{"formula": "Y2PdAs2 (yttrium palladium arsenide)", "sg": "P6_3mc, No. 186", "case": "(10-10) surface plane", "xc": "r²SCAN", "work function [eV]": 3.9}
{"formula": "Nb6Zn7 intermetallic", "sg": "R-3m, No. 166", "case": "(11-20) surface plane", "xc": "r²SCAN", "work function [eV]": 4.5}
{"formula": "Ta6W3Re intermetallic", "sg": "P2_1/m, No. 11", "case": "(31-1) surface plane", "xc": "r²SCAN", "work function [eV]": 4.8}
{"formula": "Zr2AuBe2 intermetallic", "sg": "P4/mbm, No. 127", "case": "(201) surface plane", "xc": "r²SCAN", "work function [eV]": 4.1}